First-principles data

amorphous Al2O3 surface with an OH density of 7.2 nm⁻², reaction O-[C6H15Si]* + MoO2Cl2 → O-MoOCl2(O[C6H15Si])* at a full inhibitor layer of butyl(dimethylamino)dimethylsilane (bound by SiMe2(nBu)(NMe2) + H* → SiC6H15* + C2H7N; 2.7 per nm²), 1.11 nm² surface unit cell, gas-phase pressure of 10 Pa by transition-state theory on r2SCAN+rVV10 (remark: not checked against measurements; a higher saddle may lie on the way; an unconfirmed saddle; one patch of a glass that a learned potential made; the product can fall back, so it assumes a further step that takes 1 s; the slab has a lower form; with estimated vibrations) -> log10 of the net rate per site in s⁻¹, ignoring competing reactions (250 °C) -9.1, log10 of the net rate per site in s⁻¹, ignoring competing reactions (400 °C) -9.3, log10 of the net rate per site in s⁻¹, ignoring competing reactions (550 °C) -10.2
amorphous Si3N4 surface with 4.3 NH2 nm⁻² and 4.3 NH nm⁻², reaction Mo(CO)6 → Mo(CO)5* + CO at a full inhibitor layer of 2,2,6,6-tetramethyl-3,5-heptanedione (enol) (bound by Hthd + NH2* → C11H19O2* + NH3; 1.7 per nm²), less one molecule per cell,, 1.16 nm² surface unit cell, gas-phase pressure of 10 Pa by transition-state theory on ωB97M-V//r2SCAN+rVV10 (remark: not checked against measurements; its edge-sharing tetrahedra may be unusually reactive; one patch of a glass that a learned potential made; the reference layer relaxed to a lower form; the slab has a lower form; with estimated vibrations) -> log10 of the net rate per site in s⁻¹, ignoring competing reactions (150 °C) -6.6, log10 of the net rate per site in s⁻¹, ignoring competing reactions (250 °C) -5.4, log10 of the net rate per site in s⁻¹, ignoring competing reactions (350 °C) -4.6
clean Ru(0001) surface, reaction Hf(OtBu)4 → Hf(OtBu)3* + OtBu* (Hf(OtBu)4 = tetrakis(tert-butoxo)hafnium) at a full inhibitor layer of ethanol (bound by EtOH → C2H5O* + ½ H2; 5.7 per nm²), less one molecule per cell,, 1.57 nm² surface unit cell, gas-phase pressure of 10 Pa by transition-state theory on r2SCAN+rVV10 (remark: not checked against measurements; from a constrained structure, not a true saddle; the final products' energy is unknown; the inhibitors move aside, over an unknown barrier; with estimated vibrations) -> log10 of the net rate per site in s⁻¹, ignoring competing reactions (150 °C) -32.6, log10 of the net rate per site in s⁻¹, ignoring competing reactions (250 °C) -27.4, log10 of the net rate per site in s⁻¹, ignoring competing reactions (350 °C) -23.8
amorphous HfO2 surface with an OH density of 6.7 nm⁻², reaction O-H* + HfCp(NMe2)3 → O-Hf(C5H5)(NMe2)2* + HNMe2 (HfCp(NMe2)3 = (cyclopentadienyl)tris(dimethylamido)hafnium) at a full inhibitor layer of butyltrihydroxysilane (bound by Si(nBu)(OH)3 + OH* → SiC4H11O3* + H2O; 4.2 per nm²), less one molecule per cell,, 1.19 nm² surface unit cell, gas-phase pressure of 10 Pa by transition-state theory on ωB97M-V//r2SCAN+rVV10 (remark: not checked against measurements; a lower path may exist; from a constrained structure, not a true saddle; one patch of a glass that a learned potential made; the final products' energy is unknown; the reference layer relaxed to a lower form; with estimated vibrations) -> log10 of the net rate per site in s⁻¹, ignoring competing reactions (150 °C) -46.0, log10 of the net rate per site in s⁻¹, ignoring competing reactions (250 °C) -38.6, log10 of the net rate per site in s⁻¹, ignoring competing reactions (350 °C) -33.5